Computed values

aqueous conversion of [Ce(HPO4)(H2PO4)(H2O)4] (distorted pentagonal bipyramidal, doublet, ligand bound by 3 phosphoryl O, protonated at phosphoryl O ×3) to [Ce(HPO4)(H2PO4)(H2O)6] (dodecahedral, doublet, ligand bound by 2 phosphoryl O, protonated at phosphoryl O ×3), balanced by liquid water; ligand, in any protonation state: phosphate
functional: ωB97M-V/SMD//B3LYP-D4 with no outer waters
remark: not checked against measurements
standard Gibbs energy change at 25 °C: 17.1 kJ/mol

aqueous conversion of [TiO(C2H4NO2)2(OH)2]²⁻ (distorted octahedral, singlet, ligand bound by 2 amine N and 1 carboxyl O) to [TiO(C2H4NO2)2(OH)2]²⁻ (octahedral, singlet, ligand bound by 1 amine N and 2 carboxyl O), ligand, in any protonation state: glycinate
functional: ωB97M-V/SMD//B3LYP-D4 with no outer waters
remark: not checked against measurements
standard Gibbs energy change at 25 °C: -3.4 kJ/mol

aqueous conversion of [Fe(C3H3O4)(H2O)5]⁺ (octahedral, quintet, ligand bound by 1 carboxyl O, protonated at carboxyl O) to [Fe(C3H3O4)(H2O)4]⁺ (octahedral, quintet, ligand bound by 2 carboxyl O, protonated at carboxyl O), balanced by liquid water; ligand, in any protonation state: malonate
functional: ωB97M-V/SMD//B3LYP-D4 with 12 explicit outer waters and a learned potential's vibrations
remark: not checked against measurements; unsure by about 10 kJ/mol
standard Gibbs energy change at 25 °C: 8.0 kJ/mol

aqueous conversion of [Pb(C2H5O7P2)(H2O)3]⁻ (roughly square pyramidal, singlet, ligand bound by 2 phosphoryl O, protonated at alcohol O and phosphoryl O) to [Pb(C2H5O7P2)(H2O)]⁻ (seesaw, singlet, ligand bound by 3 phosphoryl O, protonated at alcohol O and phosphoryl O), balanced by liquid water; ligand, in any protonation state: 1-hydroxyethane-1,1-diphosphonate
functional: ωB97M-V/SMD//B3LYP-D4 with no outer waters
remark: not checked against measurements
standard Gibbs energy change at 25 °C: -28.3 kJ/mol

the aqueous conversion of [Co(C6H4O7)(H2O)3]⁻ (octahedral, singlet, ligand bound by 1 alcohol O and 2 carboxyl O) to [Co(C6H5O7)(OH)(H2O)2]⁻ (octahedral, singlet, ligand bound by 1 alcohol O and 2 carboxyl O, protonated at carboxyl O), balanced by liquid water; ligand, in any protonation state: citrate
functional: ωB97M-V/SMD//B3LYP-D4 with 12 explicit outer waters and a learned potential's vibrations
remark: not checked against measurements; unsure by about 10 kJ/mol
standard Gibbs energy change at 25 °C: 10.0 kJ/mol

aqueous conversion of [Zr(C3H6NO3)(OH)3(H2O)] (distorted octahedral, singlet, ligand bound by 1 amine N and 1 carboxyl O, protonated at alcohol O) to [Zr(C3H6NO3)(OH)3] (octahedral, singlet, ligand bound by 1 alcohol OH, 1 amine N and 1 carboxyl O, protonated at coordinated alcohol O), balanced by liquid water; ligand, in any protonation state: L-serinate
functional: ωB97M-V/SMD//B3LYP-D4 with no outer waters
remark: not checked against measurements
standard Gibbs energy change at 25 °C: -2.3 kJ/mol

aqueous conversion of [Sn(C6H4O2)2]²⁻ (distorted seesaw, singlet, ligand bound by 4 phenolic O) to [Sn(C6H4O2)2(H2O)]²⁻ (seesaw, singlet, ligand bound by 3 phenolic O), balanced by liquid water; ligand, in any protonation state: catecholate
functional: PBE0-D3(BJ)/SMD//B3LYP-D4 with no outer waters
remark: not checked against measurements
standard Gibbs energy change at 25 °C: 28.4 kJ/mol

the aqueous conversion of [Mn(C2O4)(OH)(H2O)3]⁻ (octahedral, sextet, ligand bound by 2 carboxyl O) to [Mn(C2O4)(OH)(H2O)2]⁻ (trigonal bipyramidal, sextet, ligand bound by 2 carboxyl O), balanced by liquid water; ligand, in any protonation state: oxalate
functional: PBE0-D3(BJ)/SMD//B3LYP-D4 with no outer waters
remark: not checked against measurements
standard Gibbs energy change at 25 °C: -6.4 kJ/mol

aqueous conversion of [Ge(C7H4O3)(OH)3]⁻ (trigonal bipyramidal, singlet, ligand bound by 1 carboxyl O and 1 phenolic O) to [Ge(C7H5O3)(OH)4]⁻ (trigonal bipyramidal, singlet, ligand bound by 1 carboxyl O, protonated at phenolic O), balanced by liquid water; ligand, in any protonation state: salicylate
functional: PBE0-D3(BJ)/SMD//B3LYP-D4 with no outer waters
remark: not checked against measurements
standard Gibbs energy change at 25 °C: -3.5 kJ/mol

aqueous conversion of [Ga(C6H15NO3)(H2O)5]³⁺ (octahedral, singlet, ligand bound by 1 alcohol O, protonated at alcohol O ×2 and amine N) to [Ga(C6H16NO3)(OH)(H2O)4]³⁺ (octahedral, singlet, ligand bound by 1 alcohol OH, protonated at alcohol O ×2, amine N and coordinated alcohol O), balanced by liquid water; ligand, in any protonation state: triethanolamine
functional: ωB97M-V/SMD//B3LYP-D4 with no outer waters
remark: not checked against measurements
standard Gibbs energy change at 25 °C: 10.2 kJ/mol

aqueous conversion of [CrO2(C2O4)(H2O)] (distorted trigonal bipyramidal, singlet, ligand bound by 2 carboxyl O) to [CrO2(C2HO4)(OH)] (tetrahedral, singlet, ligand bound by 1 carboxyl O, protonated at carboxyl O), balanced by liquid water; ligand, in any protonation state: oxalate
functional: LC-ωPBE-D3(BJ)/SMD//B3LYP-D4 with no outer waters
remark: not checked against measurements
standard Gibbs energy change at 25 °C: 2.1 kJ/mol

the aqueous conversion of [Ti(C3H5O3)(OH)(H2O)3]²⁺ (distorted octahedral, singlet, ligand bound by 1 alcohol O and 1 carboxyl O, protonated at carboxyl O) to [Ti(C3H5O3)(OH)(H2O)4]²⁺ (octahedral, singlet, ligand bound by 1 alcohol O, protonated at carboxyl O), balanced by liquid water; ligand, in any protonation state: L-lactate
functional: r²SCAN-D4/SMD//B3LYP-D4 with no outer waters
remark: not checked against measurements
standard Gibbs energy change at 25 °C: 4.9 kJ/mol

the aqueous conversion of [Pt(C2H6NO)(H2O)2]⁺ (square planar, singlet, ligand bound by 1 alcohol O and 1 amine N) to [Pt(C2H7NO)(OH)(H2O)2]⁺ (square planar, singlet, ligand bound by 1 amine N, protonated at alcohol O), balanced by liquid water; ligand, in any protonation state: ethanolamine
functional: LC-ωPBE-D3(BJ)/SMD//B3LYP-D4 with no outer waters
remark: not checked against measurements
standard Gibbs energy change at 25 °C: 14.4 kJ/mol

aqueous conversion of [Ce(C2H5O7P2)(OH)(H2O)4] (dodecahedral, singlet, ligand bound by 3 phosphoryl O, protonated at alcohol O and phosphoryl O) to [Ce(C2H5O7P2)(OH)(H2O)4] (dodecahedral, singlet, ligand bound by 1 alcohol O and 2 phosphoryl O, protonated at phosphoryl O ×2), ligand, in any protonation state: 1-hydroxyethane-1,1-diphosphonate
functional: ωB97M-V/SMD//B3LYP-D4 with 12 explicit outer waters and a learned potential's vibrations
remark: not checked against measurements; unsure by about 10 kJ/mol
standard Gibbs energy change at 25 °C: 11.0 kJ/mol

aqueous conversion of [TeO2(C2H4NO2)(OH)3]²⁻ (octahedral, singlet, ligand bound by 1 amine N) to [TeO3(C2H4NO2)(OH)]²⁻ (trigonal bipyramidal, singlet, ligand bound by 1 amine N), balanced by liquid water; ligand, in any protonation state: glycinate
functional: PBE0-D3(BJ)/SMD//B3LYP-D4 with no outer waters
remark: not checked against measurements
standard Gibbs energy change at 25 °C: -2.2 kJ/mol

aqueous conversion of [Fe(C2H4NO2)3] (distorted octahedral, sextet, ligand bound by 3 amine N and 3 carboxyl O) to [Fe(C2H4NO2)2(C2H5NO2)(OH)] (octahedral, sextet, ligand bound by 2 amine N and 3 carboxyl O, protonated at amine N), balanced by liquid water; ligand, in any protonation state: glycinate
functional: r²SCAN-D4/SMD//B3LYP-D4 with no outer waters
remark: not checked against measurements
standard Gibbs energy change at 25 °C: 14.0 kJ/mol

aqueous conversion of [Au(SO4)(OH)(H2O)2] (square planar, singlet, ligand bound by 1 sulfuryl O) to [Au(SO4)(OH)(H2O)] (square planar, singlet, ligand bound by 2 sulfuryl O), balanced by liquid water; ligand, in any protonation state: sulfate
functional: ωB97M-V/SMD//B3LYP-D4 with no outer waters
remark: not checked against measurements
standard Gibbs energy change at 25 °C: 7.8 kJ/mol

aqueous conversion of [TiCl2(OH)3(H2O)]²⁻ (distorted octahedral, doublet) to [TiCl2(OH)3]²⁻ (trigonal bipyramidal, doublet), balanced by liquid water
functional: r²SCAN-D4/SMD//B3LYP-D4 with no outer waters
remark: not checked against measurements
standard Gibbs energy change at 25 °C: -10.4 kJ/mol

aqueous conversion of [Mg(C2H5O7P2)(H2O)4]⁻ (octahedral, singlet, ligand bound by 2 phosphoryl O, protonated at alcohol O and phosphoryl O) to [Mg(C2H5O7P2)(H2O)3]⁻ (square pyramidal, singlet, ligand bound by 2 phosphoryl O, protonated at alcohol O and phosphoryl O), balanced by liquid water; ligand, in any protonation state: 1-hydroxyethane-1,1-diphosphonate
functional: PBE0-D3(BJ)/SMD//B3LYP-D4 with no outer waters
remark: not checked against measurements
standard Gibbs energy change at 25 °C: 14.8 kJ/mol

the aqueous conversion of [Cu(HO2)(H2O2)(O2)(H2O)] (square planar, triplet, ligand bound by 2 O and 1 OH, protonated at O ×2 and coordinated O) to [Cu(HO2)(H2O2)(O2)(H2O)] (square pyramidal, triplet, ligand bound by 3 O and 1 OH, protonated at O ×2 and coordinated O), ligand, in any protonation state: peroxide
functional: LC-ωPBE-D3(BJ)/SMD//B3LYP-D4 with no outer waters
remark: not checked against measurements; a ligand is largely a radical, so the oxidation state is only formal
standard Gibbs energy change at 25 °C: -13.1 kJ/mol

aqueous conversion of [Sn(C2H7O7P2)(H2O)4]⁺ (roughly square pyramidal, singlet, ligand bound by 1 phosphoryl O, protonated at alcohol O and phosphoryl O ×3) to [Sn(C2H7O7P2)(H2O)3]⁺ (seesaw, singlet, ligand bound by 1 phosphoryl O, protonated at alcohol O and phosphoryl O ×3), balanced by liquid water; ligand, in any protonation state: 1-hydroxyethane-1,1-diphosphonate
functional: r²SCAN-D4/SMD//B3LYP-D4 with no outer waters
remark: not checked against measurements
standard Gibbs energy change at 25 °C: -2.3 kJ/mol

aqueous conversion of [Al(C10H13N2O8)(H2O)] (octahedral, singlet, ligand bound by 2 amine N and 3 carboxyl O, protonated at carboxyl O) to [Al(C10H13N2O8)] (octahedral, singlet, ligand bound by 2 amine N and 4 carboxyl O, protonated at carboxyl O), balanced by liquid water; ligand, in any protonation state: ethylenediaminetetraacetate
functional: PBE0-D3(BJ)/SMD//B3LYP-D4 with no outer waters
remark: not checked against measurements
standard Gibbs energy change at 25 °C: 3.7 kJ/mol

aqueous conversion of [Y(H3SiO4)(OH)(H2O)6]⁺ (square antiprismatic, singlet, ligand bound by 1 O, protonated at O ×3) to [Y(H3SiO4)(OH)(H2O)4]⁺ (octahedral, singlet, ligand bound by 1 O, protonated at O ×3), balanced by liquid water; ligand, in any protonation state: silicate
functional: r²SCAN-D4/SMD//B3LYP-D4 with no outer waters
remark: not checked against measurements
standard Gibbs energy change at 25 °C: 18.7 kJ/mol

aqueous conversion of [AsO2(HPO4)(OH)]²⁻ (tetrahedral, singlet, ligand bound by 1 phosphoryl O, protonated at phosphoryl O) to [As(PO4)(OH)4]²⁻ (trigonal bipyramidal, singlet, ligand bound by 1 phosphoryl O), balanced by liquid water; ligand, in any protonation state: phosphate
functional: ωB97M-V/SMD//B3LYP-D4 with no outer waters
remark: not checked against measurements
standard Gibbs energy change at 25 °C: 27.1 kJ/mol